First-principles data

compound, method, remark, reaction barrier measured from the adsorbed reactant [eV]
decomposition step of surface-bound cyclic C(CHCH)CCCHCHCH to cyclic C(CHC)CCCHCHCH plus adsorbed H on Mo(321), rev-vdW-DF2, this method missed its lab check, 0.44